First-principles data

We ran DFT-PBE on Ga substituting for Ge (site 2 of 2) in SiGe5N8 (I-4) (10% Ga) and found that its net spin moment of the cell is 0.999 μB and its largest spin moment on one atom is 0.070 μB.
When Bi substituting for Te in NiAs-type MgTe (P63/mmc) (1 in 24) is calculated with rSCAN, the net spin moment of the cell is 1 μB and the largest spin moment on one atom is 0.221 μB.
We ran DFT-PBE on a bismuth-on-cadmium substitution in K₂CdSiSe₄ (No. 82) (1 of 4 replaced) and found that its net spin moment of the cell is 1 μB and its largest spin moment on one atom is 0.279 μB.
When an antimony-on-selenium substitution (site 6 of 6) in W₃MoS₂Se₆ (No. 156) (5.56% Sb substitution) is calculated with PBE+D3(BJ) (remark: doubtful), the net spin moment of the cell is 0.147 μB and the largest spin moment on one atom is 0.021 μB.
When the neutral nitrogen vacancy (site 1 of 3) in GaAl₅N₆ (No. 157) (36 atoms/cell) is calculated with r²SCAN+D3(BJ), the net spin moment of the cell is 1 μB and the largest spin moment on one atom is 0.205 μB.
We ran DFT-PBE on S substituting for Cl in RbVCl3 (P63/mmc) (5.56% S) and found that its net spin moment of the cell is 16.99 μB and its largest spin moment on one atom is 2.560 μB.
We ran DFT (LDA) on an indium-on-calcium substitution in anhydrite (CaSO₄) (1 of 8 replaced) and found that its net spin moment of the cell is 0.999 μB and its largest spin moment on one atom is 0.482 μB.
When neutral interstitial hydrogen in hexagonal diamond (C) (72 atoms/cell) is calculated with DFT (r2SCAN), the net spin moment of the cell is 1 μB and the largest spin moment on one atom is 0.142 μB.
We ran DFT (r2SCAN) on a gold-on-magnesium substitution in MgO (12.5% Au substitution) and found that its net spin moment of the cell is 1 μB and its largest spin moment on one atom is 0.493 μB.
When the neutral indium vacancy in InGaO₃ (No. 148) (40 atoms/cell) is calculated with PBE+D3(BJ), the net spin moment of the cell is 2.998 μB and the largest spin moment on one atom is 0.425 μB.
When a nitrogen-on-oxygen substitution (3-fold site) in ordered In₀.₅Al₁.₅O₃ (No. 146) (16.7% N substitution) is calculated with revPBE, the net spin moment of the cell is 1 μB and the largest spin moment on one atom is 0.523 μB.
When an arsenic-on-sulfur substitution (site 1 of 4) in ordered In₀.₂₅Ga₀.₇₅S (No. 156) (1 of 16 replaced) is calculated with PBE+D3(BJ) (remark: doubtful: the moment doesn't fit the electron count, so bands are partly filled on this k-mesh), the net spin moment of the cell is 0.859 μB and the largest spin moment on one atom is 0.252 μB.
We ran WC on a mercury-on-sodium substitution in NaI (No. 139) ((001)-oriented, in-plane biaxial strain of -1.2%, 1 of 16 sites doped) and found that its net spin moment of the cell is 0.926 μB and its largest spin moment on one atom is 0.394 μB.
We ran DFT-PBEsol on the neutral aluminum vacancy in ordered Ga₀.₅Al₀.₅N (No. 166) (32 atoms/cell) (remark: doubtful: the moment doesn't fit the electron count, so bands are partly filled on this k-mesh) and found that its net spin moment of the cell is 0.830 μB and its largest spin moment on one atom is 0.083 μB.
When a gallium-on-silicon substitution in orthorhombic ZnSiN₂ (No. 33) (25% Ga substitution) is calculated with r²SCAN+rVV10 (remark: doubtful), the net spin moment of the cell is 0.949 μB.
We ran DFT-PBE on As substituting for O (site 3 of 3) in MgPb2O3 (P4mm) (8.33% As) (remark: doubtful: the moment doesn't fit the electron count, so bands are partly filled on this k-mesh) and found that its net spin moment of the cell is 0.875 μB and its largest spin moment on one atom is 0.417 μB.